Computed values

formula & symmetry & system & functional & remark & smallest-magnitude principal value of the ¹⁷O hyperfine tensor [MHz] & ¹⁷O principal hyperfine coupling constant (middle by magnitude) [MHz] & largest-magnitude principal value of the ¹⁷O hyperfine tensor [MHz] & core-polarization contribution to the ¹⁷O isotropic hyperfine coupling constant [MHz] \\
\hline
HfZrO4 & Pc & Al on Hf's site next to interstitial H, polar orthorhombic phase, Hf and Zr in alternate (001) planes, charge +1, spin 1/2, about C1 symmetry, nucleus: O with 1 Hf at 2.13 Å, 1 Al at 2.14 Å and 1 Zr at 2.28 Å, with the most spin & HSE06 & a lower, rearranged state exists & 74.4 & 75.8 & -295 & 105 \\
monoclinic hafnia & - & Sc-vacancy pair (Sc$_{Hf}$–V$_{O}$), charge +2, spin 1/2, on the O site with 3 Hf at a mean 2.08 Å, about C1 symmetry, nucleus: O with 2 Hf at 2.04 to 2.16 Å and 1 Sc at 2.10 Å, 2.53 Å from the atom with the most spin & HSE06 & - & -2.28 & -2.91 & -57.5 & 15.5 \\
α-Al2O3 & R-3c & N on O's site next to Zn on Al's site, charge 0, spin 1, about C1 symmetry, nucleus: O with 3 Al at 1.83 to 1.93 Å and 1 Zn at 2.14 Å, 2.68 Å from the atom with the most spin & HSE06 & - & -2.30 & -2.89 & -21.2 & 5.05 \\
m-zirconium dioxide & - & Al-F pair (Al$_{Zr}$–F$_{i}$), charge -1, spin 1/2, about C1 symmetry, nucleus: O with 3 Zr at 2.06 to 2.15 Å, 2.49 Å from the atom with the most spin & HSE06 & this charge is never the stable one & -0.47 & -0.62 & -18.5 & 4.78 \\
hexagonal La2O3 & P-3m1 & Si on La's site next to Sr on La's site, charge +1, spin 1/2, about C1 symmetry, nucleus: O with 4 La at 2.37 to 2.45 Å, 2.88 Å from the atom with the most spin & HSE06 & a lower, rearranged state exists & 1.31 & 1.39 & -16.2 & 4.87 \\